First-principles data

With r2SCAN on r2SCAN+rVV10 geometries, we obtain for a free-standing (001) slab of polar orthorhombic (Pca21) Hf<sub>0.5</sub>Zr<sub>0.5</sub>O<sub>2</sub> with 6 cation layers (polar along c, alternating Hf/Zr cation planes, 26 Å² surface cell with 2 NH<sub>3</sub> added per face, faces named after the polarization direction as cut) (remark: not checked against measurements; the film left that phase as it relaxed, and what it became depends on the search) an excess energy per surface area (mean of both faces, relative to the crystal and free NH3 at 0 K) of 0.506 J/m² and an energy relative to the bulk monoclinic (P21/c) phase and free NH3 at 0 K of 194.5 meV per cation.
With one-shot HSE06 on r2SCAN+rVV10 orbitals and geometries, we obtain for a substrate-free HfO<sub>2</sub> film 6 cation layers thick, cut parallel to the (001) plane of the tetragonal P42/nmc crystal (Miller indices referred to a 3.6 × 3.6 × 5.2 Å cell, 1 HCl adsorbed per 25 Å² surface cell on each side) (remark: not checked against measurements; the film left that phase as it relaxed, and what it became depends on the search) an excess energy per surface area (mean of both faces, relative to the crystal and free HCl at 0 K) of 0.053 J/m².